Simulation summary

HCHO(ads) → CH₂(ads) + O(ads) on HfN(100) with mixed Hf/N termination by rev-vdW-DF2 → d(C–O) at the transition state for the bond being cleaved 2.14 Å, absolute value of the transition-state imaginary frequency, frozen slab 344 1/cm, net QTAIM charge on the adsorbate in the transition state -1.44 e, ZPVE correction to the forward barrier height -0.07 eV
the reaction CO* → C* + O* on Al/Co-terminated CoAl(110) precovered with 6.6 CO per nm², 0.91 nm² cell by rev-vdW-DF2 (remark: the layer rearranges into a higher form than its reference, and a lower one may exist) → d(C–O) at the transition state for the bond being cleaved 1.75 Å, absolute value of the transition-state imaginary frequency, frozen slab 429 1/cm, net QTAIM charge on the adsorbate in the transition state -2.13 e, ZPVE correction to the forward barrier height -0.07 eV
CO* ⟶ C* + O* on NiAl(100) with Al termination by rev-vdW-DF2 → d(C–O) at the transition state for the bond being cleaved 2.03 Å, absolute value of the transition-state imaginary frequency, frozen slab 246 1/cm, net QTAIM charge on the adsorbate in the transition state -3.26 e, ZPVE correction to the forward barrier height -0.03 eV
surface step CH₃OH* → CH₃* + OH* on Rh (111) precovered by 1.9 (Cp) per nm², supercell area of 1.57 nm² by rev-vdW-DF2 (remark: a lower path, on which other bonds change too, may exist) → d(C–O) at the transition state for the bond being cleaved 1.95 Å, absolute value of the transition-state imaginary frequency, frozen slab 590 1/cm, net QTAIM charge on the adsorbate in the transition state -0.21 e, ZPVE correction to the forward barrier height -0.10 eV
HCHO* → CH₂* + O* on Ru(0001) precovered with 5.9 Cl/nm², supercell area of 1.02 nm² by rev-vdW-DF2 → d(C–O) at the transition state for the bond being cleaved 1.98 Å, absolute value of the transition-state imaginary frequency, frozen slab 420 1/cm, net QTAIM charge on the adsorbate in the transition state -0.75 e, ZPVE correction to the forward barrier height -0.08 eV
breakdown of CH₃OH* into CH₃* and OH* on an Mo(110) surface carrying a preadsorbed O layer of 8.0 atoms per nm², supercell area of 1.12 nm² by rev-vdW-DF2 → d(C–O) at the transition state for the bond being cleaved 2.25 Å, absolute value of the transition-state imaginary frequency, frozen slab 258 1/cm, net QTAIM charge on the adsorbate in the transition state -0.34 e, ZPVE correction to the forward barrier height -0.18 eV